formula & symmetry & case & theory & result \\
\hline
trigonal BiO$_2$SY & P3m1 & - & r2SCAN & max. longitudinal piezo coefficient e 1.27 C/m²; maximum longitudinal piezoelectric coefficient d$_{33}$* 9.2 pC/N; largest shear piezoelectric strain coefficient 16.6 pC/N; hydrostatic charge coefficient d$_h$ (absolute value) 5.2 pC/N; largest longitudinal piezoelectric voltage constant 35.1 mV m/N; highest thickness coupling coefficient k_t² 3.3 % \\
CrPSe4 & C2/m & at 300 K & r²SCAN+rVV10 & κ$_L$ along a 7.8 W/mK; b-axis lattice thermal conductivity 5.0 W/mK; c-axis phonon thermal conductivity k$_{ph}$ 1.2 W/mK \\
hexagonal CuEuSb & P6$_3$/mmc & - & r2SCAN & average phonon frequency of the Eu atoms 82 cm-1; average phonon frequency of the Cu atoms 128 cm-1; average phonon frequency of the Sb atoms 119 cm-1 \\
MgFeGaO4 & Imma & - & r²SCAN+U and HSE06 & ε$_s$ 11.6 \\
monoclinic ordered AgInSe$_{0.5}$S$_{1.5}$ & C2 & - & r²SCAN+rVV10 and r²SCAN & C$_{46}$ -2.5 GPa \\
trigonal Cl$_2$Gd$_2$Ge & P-3m1 & - & r²SCAN+rVV10 & Gd root mean square displacement (1D RMSD) at 0 K 0.035 angstrom; Ge root mean square displacement (1D RMSD) at 0 K 0.040 angstrom; Cl root mean square displacement (1D RMSD) at 0 K 0.057 angstrom \\
monoclinic ordered Sr$_{0.5}$Ca$_{0.5}$O$_2$ & C2 & hole-type charge carriers & HSE06+SOC & Seebeck coefficient S at T = 300 K and doping concentration 1e+18 cm⁻³ 581 uV/K; Seebeck coefficient S at T = 300 K and doping concentration 1e+19 cm⁻³ 384 uV/K; Seebeck coefficient S at T = 300 K and doping concentration 1e+20 cm⁻³ 196 uV/K; Seebeck coefficient S at T = 300 K and doping concentration 1e+21 cm⁻³ 82 uV/K \\
Bi3Al5O12 & Ia-3d & - & r2SCAN & heat of formation -2.52 eV per atom \\
LaZrSbO6 & P312 & - & r2SCAN & root-mean-square displacement of oxygen along the c axis at 298 K 0.092 angstrom; r.m.s. amplitude of thermal vibration of O transverse to the c-axis at T = 298 K 0.088 angstrom \\
rhombohedral BaCo$_2$O$_8$P$_2$ & R-3 & for T = 300 K & r²SCAN+U & 50% thermal conductivity accumulation frequency 63 cm-1; 90% thermal conductivity accumulation frequency 218 cm-1 \\
monoclinic Bi$_2$CuO$_{12}$Se$_4$ & P2$_1$/c & - & r²SCAN and HSE06 & clamped-ion dielectric permittivity ε(∞) 3.82; ε$_{ion}$ 11.3; index of refraction (n) 1.95; optical anisotropy Δn 0.094; sub-bandgap reflectance 0.104; electronic polarizability 33.6 Å³ per formula unit \\
monoclinic Hf$_2$Lu$_2$O$_7$ & C2/m & - & r2SCAN & average self-force constant of Lu 249 N/m; average self-force constant of Hf 517 N/m; average self-force constant of O 217 N/m \\